When AlN (P6_3/mmc) is calculated with GGA-PBEsol, the lowest zone-centre optic mode frequency (negative when imaginary) is 198.3 cm-1.
We ran r2SCAN+rVV10 on CoS (F-43m) and found that its mean density of states in a window of roughly ±0.2 eV centred on E_F is 1.076 states/eV per atom and its mean Fermi speed is 4.561 10⁵ m/s.
We ran LDA on CaLaAuCu (F-43m) and found that its ΔE_f is -0.46 eV/atom.
When BaLuO6Cl (P312) is calculated with WC, the mean atomic volume is 14.7 Å3/atom.
We ran MACE-MPA-0 (machine-learned potential) on AgLiCdSiS4 (I-4) and found that its mean atomic volume is 22.0 Å3/atom.
When GeSi10C (P3m1) (+1.5% biaxial strain in the (11-20) plane) is calculated with r2SCAN+rVV10, the strain energy per atom is 5.491 meV/atom and the mean in-plane stress (negative in compression) is 3.185 GPa.
We ran PET-OMat-S (machine-learned potential) on HfTiSi (Ima2) and found that its G_VRH is 92.68 GPa, its VRH-averaged elastic modulus E is 226.6 GPa, its energy per atom referenced to the P-62m structure is 37.33 meV/atom, its Poisson's ratio (Hill) is 0.222, its longitudinal sound speed in the polycrystalline material is 5.644 km s⁻¹ and its transverse acoustic velocity v_T in polycrystalline form is 3.373 km s⁻¹.
In experiments on CaAl2O4 (amorphous), the formation enthalpy is -545 kcal/mol (298 K, glass). We ran LDA on CaAl2O4 (P2_1/m) and found that its ΔE_f is -3.40 eV/atom.
We ran GGA-PBEsol on MgCu2GeSe4 (I-42m) and found that its G_VRH is 22.87 GPa, its VRH-averaged elastic modulus E is 61.35 GPa, its stiffness matrix element C11 is 84.36 GPa, its stiffness matrix element C12 is 58.12 GPa, its stiffness matrix element C13 is 54.01 GPa and its stiffness matrix element C33 is 79.49 GPa.
We ran HLE17 on AlGa2PBi2 (I-4m2) and found that its mean density of states in a window of roughly ±0.2 eV centred on E_F is 0.027 states/eV per atom.
When V2Pt3Zn (P4/mmm) is calculated with PET-OMAD-S (machine-learned potential) (remark: without LO-TO splitting), the maximum zone-center phonon frequency (no LO-TO splitting) is 303 cm-1.
We ran optB88-vdW on Pt2S3Te (P3m1) (under biaxial strain of -1.5% in the (0001) plane) and found that its mean atomic volume is 20.5 Å3/atom.